First-principles data

At the LAK with a full core hole on r2SCAN geometries level, an O atom (neighbours Ga at 1.79 Å (which has 4 O), Zn at 1.87 Å (4 O), In at 2.15 Å (5 O)) in amorphous InGaZnO4 of low density (5.24 g/cm³) (defect-free, quenched sample 6, 1 eV broadening, energy scale calibrated to ZnO's measured peak) (remark: not checked against measurements; a learned potential made the glass) shows a maximum cross-section σ_max of the 1st of 3 O K-edge absorption peaks of 1.05 Mb, an O K-edge XAS intensity at the top of peak 2 of 3 (as a cross section) of 0.56 Mb and a peak absorption cross section σ_peak at the oxygen K edge (3rd peak out of 3) of 0.46 Mb.